ZrO2(-111) (monoclinic, hydroxylated, bridging OH at 4.5 nm⁻²), surface Zr atom (bonded to 6 O, and to F of the adsorbate; 1.5 Å below the adsorbate-free surface's top heavy atom; one of 2 alike) beside reacted ClF3 (split into ClF (on O) and 2 × F (on Zr)), adsorbate coverage of 0.75 per nm² | HSE06 ΔSCF on r²SCAN+rVV10 geometries (remark: its lab check passed, but had no case like this; its calibration, in a metal, may not carry over; other products may be lower; less sure for a transition metal in a compound) | EB(Zr 3d5/2) (adsorbate-free surface E_vac = 0, calibrated to one experimental line) 186.24 eV